First-principles data

HSE06-D3(BJ)//r2SCAN+rVV10 predicts that the reaction SiH4(g) → SiH3* + H* (dissociative adsorption) at the two atoms of the upper terrace's last dimer (bare Si and bare Si) on otherwise H-passivated Si(001)-2×1 surface with rebonded SB steps (4.73 nm² cell) (remark: not checked against measurements) has an adsorption energy before reaction (negative if bound) of -0.34 eV and a reaction energy (from the separated reactants to the product) of -2.34 eV.
HSE06-D3(BJ)//r2SCAN+rVV10 with a ωB97M-V cluster correction gives the etch step (*O)3SnF + HF(g) → (*O)2SnF2···*OH (HF adding across the Sn-O back bond; Sn in place of the reacting Si atom) on α-cristobalite SiO2(101) surface with 4.9 single silanols/nm² (1.63 nm² cell) (remark: not checked against measurements; a lower adsorbed state, with the proton already passed, may exist) an adsorption energy before reaction (negative if bound) of -0.49 eV.